Computed values

Task: estimate the r²SCAN result for the (010) surface of Li3BP2O8 (P-1).
Answer: surface energy 0.51 J m⁻²

Task: estimate the r²SCAN result for Zn2CdO3(22-1) surface (Cc) (remark: may be polar).
Answer: surface energy 1.31 J m⁻²

Task: estimate the r²SCAN+rVV10 result for the (10-11) facet of nickeline (nickel monoarsenide) (spin-unpolarized).
Answer: surface energy 1.15 J m⁻²

Q: What does r²SCAN give for CoFe(331) surface (Fd-3m)?
A: The surface energy is 2.68 J m⁻².